When orthorhombic Zn$_{7}$Se$_{6}$Te in Imm2 is calculated with r2SCAN, the directional harmonic mean hole mass ⟨1/m$_{h}$*⟩⁻¹ is 0.339 mₑ.

When KCaP in P4/nmm is calculated with r2SCAN (remark: doubtful), the directional harmonic mean hole mass ⟨1/m$_{h}$*⟩⁻¹ is 0.748 mₑ.

We ran TASK on tetragonal MgLaNS in P4/mmm (remark: doubtful) and found that its directional harmonic mean hole mass ⟨1/m$_{h}$*⟩⁻¹ is 0.590 mₑ.

We ran vdW-DF3-opt2 on trigonal HgAlSF in P3m1 (remark: doubtful) and found that its directional harmonic mean hole mass ⟨1/m$_{h}$*⟩⁻¹ is 0.731 mₑ.

We ran WC on tetragonal ordered Mg$_{0.75}$Zn$_{0.25}$Se in I-42m and found that its directional harmonic mean hole mass ⟨1/m$_{h}$*⟩⁻¹ is 0.418 mₑ.

When monoclinic Mg$_{3}$PBr$_{3}$ in Pm is calculated with SCAN (remark: doubtful), the directional harmonic mean hole mass ⟨1/m$_{h}$*⟩⁻¹ is 0.671 mₑ.

When tetragonal Li$_{2}$GaBTe$_{4}$ in I-4 is calculated with SCAN+rVV10, the directional harmonic mean hole mass ⟨1/m$_{h}$*⟩⁻¹ is 0.342 mₑ.

We ran PBEsol on LuSb₂O₄Cl in P4/mmm, No. 123 and found that its directional harmonic mean hole mass ⟨1/m$_{h}$*⟩⁻¹ is 0.752 mₑ, its isotropic shear modulus μ (Hill approximation) is 48.85 GPa, its Young's modulus (Voigt–Reuss–Hill average) is 123.7 GPa, its elastic constant C$_{11}$ is 197.8 GPa and its elastic constant C$_{12}$ is 113.6 GPa.

We ran r2SCAN on BaYTe₂F in P4/mmm, No. 123 and found that its directional harmonic mean hole mass ⟨1/m$_{h}$*⟩⁻¹ is 0.401 mₑ.

When monoclinic BSiGeP in Cc is calculated with PBEsol, the directional harmonic mean hole mass ⟨1/m$_{h}$*⟩⁻¹ is 0.264 mₑ, the isotropic shear modulus μ (Hill approximation) is 88.94 GPa, the Young's modulus (Voigt–Reuss–Hill average) is 212.2 GPa, the highest Γ-point phonon frequency of the simulation cell is 755.3 cm⁻¹, the excess enthalpy over a mechanical mixture of I-42d BSi$_{2}$P and I-42d BGe$_{2}$P is 0.902 meV/atom and the Hill-averaged Poisson ratio is 0.193.

We ran r2SCAN+rVV10 on rhombohedral H$_{6}$O$_{2}$ICl in R3m and found that its directional harmonic mean hole mass ⟨1/m$_{h}$*⟩⁻¹ is 2.869 mₑ and its excess enthalpy over a mechanical mixture of R3m H$_{3}$OI and R3m H$_{3}$OCl is 7.239 meV/atom.

We ran PBEsol on tetragonal rubidium cadmium phosphide RbCdP in P4/nmm and found that its directional harmonic mean hole mass ⟨1/m$_{h}$*⟩⁻¹ is 0.464 mₑ, its isotropic shear modulus μ (Hill approximation) is 17.51 GPa, its Young's modulus (Voigt–Reuss–Hill average) is 43.61 GPa, its elastic constant C$_{11}$ is 69.55 GPa and its elastic constant C$_{12}$ is 14.07 GPa.

When monoclinic BaSrTeBr$_{2}$ in P2/m is calculated with HSE06+D3(BJ), the directional harmonic mean hole mass ⟨1/m$_{h}$*⟩⁻¹ is 0.770 mₑ, the isotropic shear modulus μ (Hill approximation) is 10.07 GPa, the Young's modulus (Voigt–Reuss–Hill average) is 26.09 GPa, the highest Γ-point phonon frequency of the simulation cell is 153.3 cm⁻¹, the excess enthalpy over a mechanical mixture of R-3m Sr$_{2}$TeBr$_{2}$ and R-3m Ba$_{2}$TeBr$_{2}$ is 2.965 meV/atom and the Hill-averaged Poisson ratio is 0.295.

When trigonal cesium lithium cadmium oxide CsLiCdO$_{2}$ in P3m1 is calculated with optB86b-vdW, the directional harmonic mean hole mass ⟨1/m$_{h}$*⟩⁻¹ is 1.085 mₑ.

When orthorhombic ordered Ba$_{0.75}$Ca$_{0.25}$Te in Cmmm is calculated with optB88-vdW, the directional harmonic mean hole mass ⟨1/m$_{h}$*⟩⁻¹ is 0.357 mₑ, the isotropic shear modulus μ (Hill approximation) is 19.02 GPa, the Young's modulus (Voigt–Reuss–Hill average) is 47.68 GPa, the Hill-averaged Poisson ratio is 0.254 and the polycrystalline longitudinal elastic wave velocity v$_{l}$ is 3.432 km s⁻¹.

When RbLiMgS2 in I-4m2 is calculated with PBEsol, the directional harmonic mean hole mass ⟨1/m$_{h}$*⟩⁻¹ is 1.266 mₑ, the isotropic shear modulus μ (Hill approximation) is 15.56 GPa, the Young's modulus (Voigt–Reuss–Hill average) is 39.29 GPa, the elastic constant C$_{11}$ is 68.44 GPa and the elastic constant C$_{12}$ is 9.44 GPa.

When trigonal HfN$_{2}$O$_{6}$F$_{2}$ in P-3m1 is calculated with rVV10 (remark: doubtful), the directional harmonic mean hole mass ⟨1/m$_{h}$*⟩⁻¹ is 2.786 mₑ.

We ran TASK on cubic indium tantalum fluoride InTaF$_{6}$ in Fm-3m and found that its directional harmonic mean hole mass ⟨1/m$_{h}$*⟩⁻¹ is 1.319 mₑ.

We ran BLYP on orthorhombic titanium orthosilicate in Cmmm and found that its directional harmonic mean hole mass ⟨1/m$_{h}$*⟩⁻¹ is 1.970 mₑ.

When monoclinic Al$_{2}$SSe$_{2}$ in Cc is calculated with r2SCAN, the directional harmonic mean hole mass ⟨1/m$_{h}$*⟩⁻¹ is 1.581 mₑ.

When trigonal KGeO$_{6}$I in P312 is calculated with OFR2 (remark: doubtful), the directional harmonic mean hole mass ⟨1/m$_{h}$*⟩⁻¹ is 5.289 mₑ.

We ran LDA on YSc2AlO6 in R3 and found that its directional harmonic mean hole mass ⟨1/m$_{h}$*⟩⁻¹ is 1.513 mₑ.

When hexagonal lithium barium bismuth arsenide Li$_{2}$Ba$_{2}$BiAs in P-6m2 is calculated with SCAN+rVV10, the directional harmonic mean hole mass ⟨1/m$_{h}$*⟩⁻¹ is 0.258 mₑ.

When CaMg3O2S2 in C2 is calculated with LDA, the directional harmonic mean hole mass ⟨1/m$_{h}$*⟩⁻¹ is 2.012 mₑ.

When tetragonal aluminum monoxycarbide in P-4m2 is calculated with r2SCAN+rVV10, the directional harmonic mean hole mass ⟨1/m$_{h}$*⟩⁻¹ is 0.695 mₑ.

We ran HSEsol on tetragonal CuZnHgBS$_{4}$ in I-4 and found that its directional harmonic mean hole mass ⟨1/m$_{h}$*⟩⁻¹ is 1.412 mₑ, its isotropic shear modulus μ (Hill approximation) is 41.13 GPa, its Young's modulus (Voigt–Reuss–Hill average) is 107.7 GPa, its elastic constant C$_{11}$ is 137.1 GPa, its elastic constant C$_{12}$ is 80.02 GPa and its elastic constant C$_{13}$ is 75.20 GPa.

We ran rev-vdW-DF2 on tetragonal magnesium aluminum selenide MgAl$_{2}$Se$_{4}$ in I-42m (remark: doubtful) and found that its directional harmonic mean hole mass ⟨1/m$_{h}$*⟩⁻¹ is 0.900 mₑ.

We ran optB88-vdW on trigonal strontium zinc fluoride SrZn$_{2}$F$_{6}$ in P-31m (remark: doubtful) and found that its directional harmonic mean hole mass ⟨1/m$_{h}$*⟩⁻¹ is 4.931 mₑ.

We ran r2SCAN on orthorhombic Ag$_{2}$ZnSiSe$_{3}$S in Pmn2$_{1}$ (remark: doubtful) and found that its directional harmonic mean hole mass ⟨1/m$_{h}$*⟩⁻¹ is 0.739 mₑ.

We ran MS1 on rhombohedral rubidium rhodium sulfide RbRhS$_{2}$ in R3m and found that its directional harmonic mean hole mass ⟨1/m$_{h}$*⟩⁻¹ is 1.353 mₑ.

We ran mBJ on cubic Mg$_{6}$SiO$_{8}$ in Fm-3m and found that its directional harmonic mean hole mass ⟨1/m$_{h}$*⟩⁻¹ is 3.123 mₑ.

When hexagonal LuHBrI in P6$_{3}$mc is calculated with vdW-DF, the directional harmonic mean hole mass ⟨1/m$_{h}$*⟩⁻¹ is 1.066 mₑ.